Computed values

wurtzite ZnO co-doped with Li (16.7% of cation sites) and Al (16.7% of cation sites), stress-free, one quasi-random Zn32Li8Al8O48 cell, single domain; DFT (r2SCAN) (remark: not checked against measurements); piezoelectric stress constant e33: 1.22 C m⁻²; piezoelectric stress constant e31: -0.52 C m⁻²; piezoelectric stress constant e15: -0.46 C m⁻²; piezoelectric modulus e31,f of a laterally clamped film: -1.10 C m⁻²
clean (100)-oriented TiN surface, reaction MoCl5 → MoCl4* + Cl* at a full inhibitor layer of benzenethiol (bound by PhSH → C6H5S* + ½ H2; 2.8 per nm²), less one molecule per cell,, 1.78 nm² cell; rev-vdW-DF2//r2SCAN+rVV10 (remark: not checked against measurements; an unconfirmed saddle; the inhibitors move aside, over an unknown barrier); saddle-point energy relative to the isolated reactants: -3.71 eV; barrier height measured from the adsorbed state: 1.08 eV; ΔETS, inhibited minus uninhibited surface, each at its best site: 1.12 eV
bixbyite In2O3 in Ia-3, Cr on In's site, in its lowest form at each charge; DD-r2SCAN (remark: the supercell may bias an open shell's anisotropy; not checked against measurements); minimum dE_f/dε over defect orientations for biaxial tensile strain in the (001) plane, q = +2, EF at the VBM: 54 meV/%; maximum dE_f/dε over defect orientations for biaxial tensile strain in the (001) plane, q = +2, EF at the VBM: 92 meV/%; strain derivative of the defect formation energy for uniaxial stress along [110] (tensile strain positive), charge state +2, EF at the VBM, minimum over defect orientations: 5 meV/%; formation energy change per unit tensile strain under [110] uniaxial stress, highest value over orientations, q = +2, EF at the valence band maximum: 32 meV/%
additional scandium atom in the amorphous SiO2 matrix, charge +2, Fermi level at mid-gap, mean over cells' lowest sites; HSE06 on r2SCAN geometries (remark: not checked against measurements; a learned potential made the glass); solution energy relative to a free Sc atom: -4.01 eV
Al–O scission reaction between NH3 and a water-solvated aluminum silicate cluster (Al(OH)2(H2O)-OSi(OH)3), 3 further explicit waters, etchant at 1 mol/L, a path on which the metal first binds the new group; PBE0-D3(BJ)/SMD//B3LYP-D4 (remark: this method missed its lab check; the metal has fewer neighbors than in many solids, so may react far more easily than its film; the metal may hold too few waters; ωB97M-V's barriers on metals are below measured ones; forms with a further bridge, which can be much lower, were left out); effective activation Gibbs energy at 25 °C (maximum rise above the lowest preceding minimum, reactants included): 56.8 kJ mol⁻¹; decadic logarithm of the Eyring–Polanyi rate per bond in s⁻¹ at 25 °C with etchant at 1 mol dm⁻³: 2.8
adsorbed Al(N(CH3)2)Cl on Al3Ta(110) with Al termination; rev-vdW-DF2; shortest interfacial Al–Ta bond, adsorbate Al to surface Ta: 2.64 angstrom; shortest adsorbate-surface Al-Al bond length: 2.77 angstrom; shortest interfacial N–Al bond, adsorbate N to surface Al: 2.03 angstrom; Al–N bond length in the adsorbate: 1.95 angstrom; C–N bond length in the adsorbate: 1.48 angstrom; Al–Cl bond length in the adsorbate: 2.16 angstrom
an isolated pair of neutral Al and Cs atoms, lowest electronic state found, relative to the separate atoms; scalar-relativistic LDA (remark: not checked against measurements); interaction energy at a separation of 1.2 Å: 69.05 eV; interaction energy at a separation of 1.3 Å: 49.43 eV; interaction energy at a separation of 1.4 Å: 35.15 eV; interaction energy at a separation of 1.5 Å: 24.84 eV; interaction energy at a separation of 1.6 Å: 17.49 eV; interaction energy at a separation of 1.8 Å: 8.592 eV
the third intermediate in the aqueous cleavage of the Si-O bond of SiF3-OAs(OH)2 (a cluster model of arsenic-doped oxide) by HF, 3 further explicit waters, etchant at 1 mol/L, associative path; at this point: adduct; ωB97M-V/SMD//B3LYP-D4; Wiberg bond order (WBO) of the silicon–oxygen bond to the leaving group: 0.41; IAO partial charge of the central Si: 1.99 e; leaving-oxygen IAO charge: -0.77 e
an isolated pair of neutral Ag and Tl atoms, lowest electronic state found, classical scattering by the repulsive part of the potential, by centre-of-mass energy; scalar-relativistic Hartree-Fock (remark: not checked against measurements); transport cross-section σtr at E = 100 eV: 5.87 Å²; transport cross-section σtr at E = 300 eV: 3.83 Å²; transport cross-section σtr at E = 1000 eV: 2.19 Å²; transport cross-section σtr at E = 3000 eV: 1.23 Å²
SiO2(0001) (α-quartz, 9.7 geminal SiOH/nm²), etch step (*O)2Si(OH)2 + H2O(g) → (*O)Si(OH)3 + *OH (H2O breaking the Si-O back bond, with a neighbouring group of the surface as the proton's relay), 1.44 nm² cell; transition-state theory on rev-vdW-DF2//r2SCAN+rVV10 (remark: r2SCAN+rVV10 missed its lab check on barriers; a higher saddle may lie on the way); log10(r/s⁻¹) for barrier crossing per vacant site from the gas at 1 Torr and 25 °C: -21.5; log10(r/s⁻¹) for barrier crossing per vacant site from the gas at 1 Torr and 250 °C: -11.8; log10(r/s⁻¹) for barrier crossing per vacant site from the gas at 1 Torr and 600 °C: -6.5; log10(k/s⁻¹) for barrier crossing from the adsorbed state at 25 °C: -19.1; log10(k/s⁻¹) for barrier crossing from the adsorbed state at 250 °C: -6.0; log10(k/s⁻¹) for barrier crossing from the adsorbed state at 600 °C: 0.9
stepped 4H-SiC(0001) surface with bilayer steps, H-terminated except at the reaction site, reaction SiCl2(g) → SiCl2* (addition to dangling bonds; the Si atom bridges the two sites) at two neighbouring atoms of a step's edge (bare C and bare C), 2.62 nm² cell; r2SCAN+rVV10 (remark: not checked against measurements; one of the step's bonds has already formed; other bonds change too); ΔE_ads before reaction (negative if bound): -2.39 eV
reaction Ru(tmm)(CO)3* → Ru(CH2C(CH)CH2)(CO)3* + H* on Ru(10-11), tmm: trimethylenemethane; harmonic transition-state theory on r2SCAN+rVV10//rev-vdW-DF2 (remark: the same calculation in rev-vdW-DF2 missed its lab check on barriers); log10 of the forward rate constant in s⁻¹ at 200 °C: 8.6; log10 of the forward rate constant in s⁻¹ at 300 °C: 9.4; log10 of the forward rate constant in s⁻¹ at 400 °C: 10.0; log10 of the reverse rate coefficient in s⁻¹ per surface site at 300 °C, for unit coverages of the reacting species: 1.0; log10 of the reactive sticking probability at 300 °C: 0.0
aqueous reaction SiF3(Si(SiH3)3) + H2O2 → SiF3(OSi(SiH3)3) + H2O, undissociated molecules at 1 mol/L in pure water, no explicit solvent; PBE0-D3(BJ)/SMD//B3LYP-D4 (remark: checked against only a few measurements); ΔG of reaction (25 °C): -474.6 kJ mol⁻¹
an isolated pair of neutral N and Ga atoms, lowest electronic state found, relative to the separate atoms; scalar-relativistic PBE0 (remark: not checked against measurements); interaction energy at a separation of 0.125 Å: 10347.6 eV; interaction energy at a separation of 0.15 Å: 7453.9 eV; interaction energy at a separation of 0.2 Å: 4224.7 eV; interaction energy at a separation of 0.25 Å: 2637.4 eV; interaction energy at a separation of 0.3 Å: 1776.3 eV; interaction energy at a separation of 0.35 Å: 1242.0 eV
gaseous Hf(OMe)3(SMe)⁻, doublet, anion of: (methanethiolato)trimethoxohafnium; ωB97X-D3(BJ) (remark: the ion is at best metastable); zero point energy (ZPE): 4.409 eV
Al(CH3)2I on Cu(111); detailed balance with unit sticking on rev-vdW-DF2 (remark: this method missed its lab check on binding energies); desorption rate constant at 200 °C, log10(k/s⁻¹): 0.1; desorption rate constant at 300 °C, log10(k/s⁻¹): 3.0; desorption rate constant at 400 °C, log10(k/s⁻¹): 5.0
gas-phase electron-impact dissociative ionization ReCl + e⁻ → Cl⁺ + Re + 2e⁻; ωB97M-V//ωB97X-D3(BJ) (remark: not checked against measurements; includes a large, rough spin-orbit shift; a ground state's spin is unsure); thermochemical threshold at 0 K: 16.36 eV
amorphous InGaZnO4, O atom (neighbours Ga at 1.85 Å (which has 4 O), Zn at 1.96 Å (4 O), Zn at 2.03 Å (4 O), In at 2.35 Å (6 O)), defect-free, quenched sample 3, 1 eV broadening, energy scale calibrated to ZnO's measured peak; LAK with a full core hole on r2SCAN geometries (remark: such values missed their lab check; a learned potential made the glass); onset energy of the oxygen K-edge NEXAFS spectrum at the 0.25 Mb level: 532.32 eV; O K-edge XAS centroid (528–548 eV): 538.35 eV; O K-edge XAS peak position (1st of 3 peaks): 534.5 eV; energy position of oxygen K-edge XANES peak 2 of 3: 537.0 eV; energy position of peak 3 of 3 in the O K-edge absorption spectrum: 546.5 eV
a-In–Ga–Zn–O with cation ratio In:Ga:Zn = 3:1:2, Zn atom (bonded to 4 O at 1.97 to 2.04 Å), defect-free, quenched sample 3; r2SCAN with semicore states (remark: such values missed their lab check; a learned potential made the glass); ⁶⁷Zn quadrupolar coupling constant C_Q: 14.3 MHz
CH3C(C)CH2* on the Mo/N-terminated β-Mo2N(001) surface; rev-vdW-DF2 (remark: this method missed its lab check); formation energy relative to CH4(g) and H2(g): 2.64 eV
substitutional Cl on the Ni sublattice at the Σ7 (321)/[-111] STGB in CsCl-type NiAl, one solute atom per 0.92 nm²; DFT (r2SCAN) (remark: not checked against measurements; the solute relaxes over 1 Å off that site); solute segregation energy to the energetically preferred site from a substitutional site in bulk NiAl (negative if bound): -1.59 eV
hafnium oxide in Pca2_1, argon interstitial; DD-RSH-CAM (remark: the carriers may be the host's own; a lower state may be missing; a charge may not be stable; a further charge may be stable; this method missed its lab check); highest stable defect charge state: 4 e
RuAl(110) (clean surface), O atom (bonded to N) of intact adsorbed NO, coverage 1.00 per nm²; RPBE ΔSCF on r2SCAN+rVV10 geometries (remark: not checked against measurements; at best metastable, as a reacted form is lower); shift in O 1s core ionisation energy (binding energy plus adsorbate-free surface work function) relative to oxygen attached to 2 H in H2O gas: -3.08 eV
second transition state in the aqueous cleavage of the Ge-H bond of GeH(GeH3)(OH)-H (a cluster model of germanium) by OH⁻, 3 further explicit waters, etchant at 1 mol/L, associative path; at this point: Ge-H breaks; ωB97M-V/SMD//B3LYP-D4; Wiberg bond order (WBO) of the germanium–hydrogen bond to the leaving group: 0.14; IAO partial charge of the central Ge: 0.98 e; leaving-hydrogen IAO charge: -0.64 e